Computed values

## AlGaNAs (P3m1)
PET-OMat-S (machine-learned potential) results
average volume per atom: 16.5 Å^3/atom

## zinc blende SnGe
DFT (PBEsol) results
average volume per atom: 28.8 Å^3/atom